First-principles data

amorphous Ga-Zn-O with Ga:Zn = 2:1, Ga atom (bonded to 4 O; 3.28 Å from the defect) at an O vacancy with one H 2.8 Å away (charge -1; as H on metal; the missing O was bonded to 2 Ga and 1 Zn; the metals nearest to the vacant site are Ga at 1.5 Å, Ga at 1.5 Å, Zn at 2.6 Å, Ga at 3.5 Å and Zn at 3.5 Å) | r2SCAN meta-GGA (remark: not checked against measurements; a learned potential made the glass; metals trap two of the electrons; without the cell's charged background, about 0.2 eV higher per unit of positive charge; with the core hole its sign may differ) | initial-state chemical shift of the Ga 1s binding energy from its mean in the defect-free film: -0.44 eV | initial-state ΔBE(Ga 1s) vs. the same atom without the defect: -0.24 eV
amorphous In-Ga-O with In:Ga = 2:1, Ga atom (bonded to 4 O; 3.27 Å from the defect) at an O vacancy holding one H (charge -1; as H on metal; the missing O was bonded to 3 In and 1 Ga; nearest metals In at 1.9 Å, Ga at 2.1 Å, In at 2.1 Å, In at 2.6 Å and In at 3.3 Å) | r2SCAN meta-GGA (remark: not checked against measurements; a learned potential made the glass; the structure isn't a minimum in HSE06; it may ionize in a larger cell; metals trap two of the electrons, and in HSE06 such forms are almost never as stable as charge +1; without the cell's charged background, about 0.2 eV higher per unit of positive charge; with the core hole its sign may differ) | initial-state chemical shift of the Ga 1s binding energy from its mean in the defect-free film: -0.18 eV | initial-state ΔBE(Ga 1s) vs. the same atom without the defect: -0.29 eV
amorphous Ga-Zn-O with Ga:Zn = 5:1, Ga atom (bonded to 4 O; 3.56 Å from the defect) at interstitial H (charge -1; as a hydroxyl; nearest metals Ga at 2.4 Å, Ga at 2.6 Å, Ga at 2.7 Å, Zn at 3.0 Å and Ga at 3.2 Å) | r2SCAN meta-GGA (remark: not checked against measurements; a learned potential made the glass; metals trap two of the electrons; without the cell's charged background, about 0.2 eV higher per unit of positive charge; with the core hole its sign may differ) | initial-state chemical shift of the Ga 1s binding energy from its mean in the defect-free film: -0.54 eV | initial-state ΔBE(Ga 1s) vs. the same atom without the defect: 0.00 eV